[r2SCAN with a full core hole] InGaZnO4 in a low-density amorphous state at 5.53 g/cm³, O atom (neighbours Ga at 1.91 Å (which has 4 O), Zn at 1.98 Å (4 O), Zn at 2.12 Å (4 O), Zn at 2.13 Å (5 O); 2.46 Å from the defect) at an O vacancy (charge +2; the missing O was bonded to 1 In, 1 Ga and 2 Zn; nearest metals Zn at 1.5 Å, Ga at 2.3 Å, In at 2.4 Å, Ga at 3.2 Å and Zn at 3.3 Å), 1 eV broadening, energy scale calibrated to ZnO's measured peak (remark: not checked against measurements; a learned potential made the glass): oxygen K-edge photoabsorption cross section at peak 1 of 3 = 1.23 Mb, σ_abs at O K-edge peak 2 of 3 = 1.06 Mb, absolute height of the 3rd of 3 oxygen K-edge absorption peaks = 0.43 Mb
[transition-state theory on RPBE//r2SCAN+rVV10] bare Rh(111), reaction RuO4 → RuO3* + O* (dissociative adsorption), 0.99 nm² cell (remark: r2SCAN+rVV10 missed its lab check on barriers; a barrierless path may exist; its electronic state is in doubt; r2SCAN+rVV10's magnetism here may be an artefact): log₁₀ of the first-order rate constant for reaction from the adsorbed state, in s⁻¹, at 100 °C = 2.9, log₁₀ of the first-order rate constant for reaction from the adsorbed state, in s⁻¹, at 200 °C = 5.0, log₁₀ of the first-order rate constant for reaction from the adsorbed state, in s⁻¹, at 300 °C = 6.4, log₁₀ of the first-order rate constant for reaction from the adsorbed state, in s⁻¹, at 400 °C = 7.3
[r2SCAN+rVV10] polar orthorhombic (Pca21) Hf0.5Zr0.5O2, (011) film at -2% biaxial strain, one quasi-random Hf16Zr16O64 cell: mean displacement of the anions along the polar axis from the cubic fluorite positions = 0.296 Å
[r2SCAN+rVV10 on r2SCAN geometries] an extra Ni atom in amorphous La2Si2O7, charge +2, Fermi level at mid-gap, mean over cells' lowest sites (remark: not checked against measurements; a learned potential made the glass; the glass settled further in some cells): dissolution energy relative to bulk Ni = 1.01 eV, solution energy relative to a free Ni atom = -3.84 eV
[HSE06] Si-site vacancy close to the SiO2/Si0.25Ge0.75(001) interface with relaxed Si0.25Ge0.75, 1.0 Å into the Si0.25Ge0.75 from interface 1, at a site bonded to 1 Ge + 1 O + 2 Si, Fermi level at the VBM of Si0.25Ge0.75, against Si (remark: one site in one model; includes a wider rearrangement of the stack; its rebonding leaves an atom further out short of a bond; not checked against measurements): E_f (q = +1) = 2.90 eV
[LDA] monoclinic (P21/c) ZrO2 with Sc on 6.25% of the cation sites and W on 3.12% of the cation sites, stress-free, one quasi-random Zr29Sc2WO64 cell (remark: not checked against measurements): smallest of the three pseudocubic lattice parameters = 5.074 Å, intermediate pseudo-cubic cell parameter = 5.169 Å, longest pseudocubic lattice parameter = 5.230 Å
[PBEsol] VC [Fm-3m], in tension along [100], other stresses relaxed (remark: past the first instability in r2SCAN): tensile Cauchy stress σ at a strain of 5% = 25.0 GPa, tensile Cauchy stress σ at a strain of 7.5% = 32.7 GPa, tensile Cauchy stress σ at a strain of 10% = 38.0 GPa, tensile Cauchy stress σ at a strain of 12.5% = 41.2 GPa, tensile Cauchy stress σ at a strain of 15% = 42.7 GPa, tensile Cauchy stress σ at a strain of 17.5% = 43.0 GPa
[transition-state theory with Eckart tunneling on ωB97M-V//ωB97X-D3(BJ)] gas-phase oxidative-addition pathway from IrCl(CO)2 + CH3CH2I to Ir(C2H5)ClI(CO)2 (remark: this method missed its lab check on rates; may be far slower at low pressure; backside and radical paths weren't searched): log10 rate constant (cm3 molecule-1 s-1, 100 °C, high-P limit) = -16.9, log10 rate constant (cm3 molecule-1 s-1, 200 °C, high-P limit) = -16.5, log10 rate constant (cm3 molecule-1 s-1, 300 °C, high-P limit) = -16.3, log10 rate constant (cm3 molecule-1 s-1, 400 °C, high-P limit) = -16.1